Calculated properties

coesite-type PON by DFT (r2SCAN) => magnetization M 0.00 Bohr magnetons per atom
CsNb2S4 [P-6m2] by DFT (r2SCAN) (remark: the magnetic order is undecided) => magnetization M 0.00 Bohr magnetons per atom
KAcSiSe4 [P2_1] by r2SCAN+rVV10 => magnetization M 0.00 Bohr magnetons per atom
TmPdAl [Pnma] by DFT (r2SCAN) (remark: 4f moments left out) => magnetization M 0.00 Bohr magnetons per atom
ReOsSi3 [P-4c2] by DFT (r2SCAN) (remark: the magnetic order is undecided) => magnetization M 0.13 Bohr magnetons per atom
LuAgTe2 [P3m1] by r2SCAN+rVV10 => magnetization M 0.00 Bohr magnetons per atom
NaLiMgSe2 [P3m1] by hybrid DFT (HSE06) => magnetization M 0.00 Bohr magnetons per atom
L12 LaPd3 [Pm-3m] by BEEF-vdW => magnetization M 0.00 Bohr magnetons per atom